Crystal & Space group & Method & Result \\
\hline
Ca$_{2}$TiPt$_{4}$Ge$_{3}$ & P$\bar{4}$m2, No. 115 & r2SCAN & ε′(633 nm) 4.7; imaginary permittivity ε″ at 633 nm 18 \\
Ba$_{5}$GaI$_{4}$ & I4/m, No. 87 & r²SCAN+rVV10 & enthalpy of formation -1.4 eV atom⁻¹ \\
Pd$_{2}$Te$_{3}$ & Cmcm, No. 63 & r²SCAN+rVV10 & mean atomic volume 28 Å³/atom \\
Ho$_{4}$Ni$_{13}$C$_{4}$ & Cmmm, No. 65 & r2SCAN & shortest C–C distance 1.36 angstrom; d$_{NN}$(Ni–C) 1.86 angstrom; shortest Ni–Ni distance 2.38 angstrom; d$_{NN}$(Ho–Ni) 2.61 angstrom \\